First-principles data

| formula | space group | theory | remark | B0 [GPa] |
|---|---|---|---|---|
| Ge4 Ni7 Pd1 Si4 | Pm | MACE-MPA-0 (machine-learned potential) | - | 144 |
| N2 Nb1 Ta1 | P-6m2 | GGA-PBE | - | 327 |
| Mn2 Ni1 Pd1 | I4/mmm | PET-OMat-S (machine-learned potential) | not the ground state | 135 |
| CsKH6SnO6 | R3 | GGA-PBE | - | 26 |
| Hf1 Nb1 O12 Pb4 Ti2 | Amm2 | SevenNet-0 (machine-learned potential) | - | 101 |
| Co1 Fe2 Pd1 | Pmma | EAM (force field) | doubtful: it relaxed to a cell whose proportions differ from the given one's by over 8% | 179 |
| PtPdSi2 | P21/m | MACE-MPA-0 (machine-learned potential) | - | 164 |
| NiCuAl3 | P-3m1 | EAM (force field) | - | 87 |
| B2 rhodium aluminide | Pm-3m | PET-MAD-S 1.6 (machine-learned potential) | - | 174 |
| GaAl2As2P | Cm | GFN1-xTB (tight binding) | - | 65 |
| Al3 As4 Ga4 In1 Sb4 | Pm | PET-OMat-S (machine-learned potential) | - | 51 |
| Cd1 In4 Mg1 O8 | F-43m | GGA-PBEsol | - | 141 |
| L10 PdPt | - | EAM (force field) | - | 269 |
| TaNbCl8 | C2 | MACE-MPA-0+D3(BJ) (machine-learned potential) | - | 14 |
| Al2 B1 In3 N6 | P31m | PET-OMAD-S (machine-learned potential) | - | 169 |
| Cd3MgZn2Te6 | P31m | DFT-LDA | - | 46 |